{"compound": "AgAl5", "space_group": "P-3m1", "system": "Ni substituting for Al (site 1 of 3), 1 in 20", "method": "TM", "remark": "doubtful: it includes the strain energy of another functional's geometry", "ΔE_sub [eV]": -0.76}
{"compound": "BeGeN2(110) surface", "space_group": "No. 122", "system": "4.4 Å film", "method": "DFT (LDA)", "ionisation energy [eV]": 5.74}
{"compound": "MoWNb2Si8", "space_group": "No. 35", "system": "neutral W on the Si site (WSi) (next to 1 Mo, 4 Nb and 5 Si), 36-atom cell", "method": "optB88-vdW", "average DOS within approximately ±0.4 eV of the Fermi level [states/eV per atom]": 0.288}
{"compound": "Zn5Cd2S5Te2", "space_group": "No. 160", "system": "substitutional As impurity at the S site (AsS) (site 1 of 5), 1 in 15", "method": "SCAN+rVV10", "calculated HOMO-LUMO gap [eV]": 0.000}
{"compound": "Al3Ga2Sc3P8", "space_group": "No. 35", "system": "neutral vacancy on the Sc sublattice (VSc) (site 2 of 2), 32-atom cell, from the pure elements", "method": "DFT (r2SCAN)", "remark": "doubtful: the cell, or its vacuum, may be too small for this result", "formation energy [eV]": 4.99}
{"compound": "Y2MgS3(10-10) surface", "space_group": "No. 164", "system": "9.8 Å film", "method": "DFT (r2SCAN)", "remark": "doubtful: it includes the strain energy of another functional's geometry", "surface energy per unit area [J/m2]": 1.31}
{"compound": "USbS(100) surface", "space_group": "No. 129", "system": "8.0 Å film", "method": "DFT-PBEsol", "E_vac − EF [eV]": 3.98}
{"compound": "Ir4CaSi2(001) surface", "space_group": "No. 136", "system": "3.8 Å film", "method": "DFT (r2SCAN)", "nearest-neighbor distance averaged over all atoms [Å]": 2.367, "film thickness (nucleus to nucleus) [Å]": 2.349, "shortest nearest-neighbor distance [Å]": 2.265}
{"compound": "Pt3Ni7", "space_group": "Pmm2", "method": "DFT-PBEsol", "net magnetization [μB/atom]": 0.53}
{"compound": "Ca2MnBr6", "space_group": "C2/m", "method": "SCAN", "remark": "doubtful: it includes the strain energy of another functional's geometry", "formation energy per atom [eV atom⁻¹]": -2.04}
{"compound": "Ni3Rh", "space_group": "No. 194", "method": "r2SCAN-L", "average DOS within approximately ±0.2 eV of the Fermi level [states/eV per atom]": 1.474, "spin polarization near EF [%]": -75.38, "maximum site-projected spin moment [μB]": 0.863}
{"compound": "Pt7MgCa2P3", "space_group": "No. 119", "system": "neutral vacancy on the P sublattice (VP) (4-fold site), 26-atom cell, from the pure elements", "method": "DFT-PBEsol", "formation energy [eV]": 2.90}
{"compound": "GaCdSbSe", "space_group": "No. 160", "system": "substitutional Ag impurity at the Cd site (AgCd), 25% Ag", "method": "DFT (r2SCAN)", "a-axis length [Å]": 4.289, "unit-cell parameter c [Å]": 21.43, "average bond length at the dopant site (4 nearest neighbors) [Å]": 2.656, "volumetric strain based on volume per atom [%]": -1.360}
{"compound": "MnRbCs2O4", "space_group": "No. 44", "method": "HISS", "maximum site-projected spin moment [μB]": 1.706}
{"compound": "Fe2Co5Ni3", "space_group": "P3m1", "system": "Pt substituting for Co (site 5 of 5), 5% Pt", "method": "DFT-PBEsol", "a-axis length [Å]": 2.468, "unit-cell parameter c [Å]": 20.19, "average bond length at the dopant site (12 nearest neighbors) [Å]": 2.489, "volumetric strain based on volume per atom [%]": 1.809}
{"compound": "Zn6SeTe5", "space_group": "No. 6", "system": "neutral Zn on the Te site (ZnTe) (site 2 of 5), 24-atom cell, from the pure elements", "method": "DFT (r2SCAN)", "formation energy [eV]": 3.63}